Simulation summary

According to PBE0, Pb2 S1 Se3 Sn2 (space group P3m1) (at 4.5 GPa) has a computed minimum direct band gap of 1.547 eV.
According to r²SCAN, Fe4 In1 Ti1 (space group F-43m) (+1.6% biaxial strain in the (111) plane) (remark: doubtful) has a volume per atom of 14 A^3/atom.
At the PET-OMAD-S (machine-learned potential) level, Tl2S (thallium(I) sulfide) (space group P-3m1) shows a G_Hill of 7.79 GPa, a Hill-averaged Young's modulus of 20.72 GPa, a c11 of 35.10 GPa, a c12 of 12.90 GPa, a c13 of 18.27 GPa and a c33 of 20.16 GPa.
According to SevenNet-0 (machine-learned potential), Ni1 Ru3 (space group Imm2) has a G_Hill of 43.32 GPa, a Hill-averaged Young's modulus of 123.3 GPa, an isotropic Poisson ratio (VRH) of 0.423, a longitudinal wave velocity of the polycrystalline aggregate of 5.346 km s⁻¹, a transverse sound velocity vt of the polycrystalline aggregate of 1.954 km s⁻¹ and a Debye temperature derived from elastic moduli of 279.2 K.
At the optPBE-vdW level, ScCu7O12 (space group Im-3) (+3% biaxial strain in the (110) plane, other dimensions held) shows a N(E) within ~0.4 eV of EF of 0.476 states/eV per atom.
At the HSE06 level, Ba1 Ca1 Pb1 (space group Pnma) (at 4 GPa) shows a computed minimum direct band gap of 0.622 eV.
At the r²SCAN level, ordered Mg0.125Zn0.875Te (space group I-42m) shows a volume per atom of 29 A^3/atom.
At the r²SCAN level, Ba2 Bi1 O6 Ta1 (space group C2/m) (-4.5% uniaxial strain along [010]) shows an average electron effective mass of 0.50 m₀.
According to rev-vdW-DF2, hexagonal zinc indium sulfide (space group P63mc) has a computed minimum direct band gap of 0.162 eV. As measured, ZnIn2S4 (P63mc) has an optical gap of 2.44 eV (hexagonal, powder, hydrothermal flower-like particles about 1 um across, approximate value, UV-vis diffuse reflectance).
According to r2SCAN+D4, As1 F5 Fr2 O1 (space group I4mm) (-1.6% uniaxial strain along [110]) has an average electron effective mass of 0.66 m₀.
According to r²SCAN, 87R-SiC (space group R3m) (+2.4% biaxial strain in the (11-20) plane) has a strain energy of 20.66 meV per atom and a mean biaxial stress (tension positive) of 12.87 GPa.
According to HSEsol, Gd3S2F4 (space group I4/mmm) (+1.5% uniaxial strain along [001]) has a N(E) within ~0.2 eV of EF of 0.146 states/eV per atom, a spin polarization P close to the Fermi level of 50.49 %, a maximum spin magnetic moment on a single atom of 7.026 μ_B, a strain energy of 1.475 meV per atom and a uniaxial tensile stress (negative in compression) of 1.802 GPa.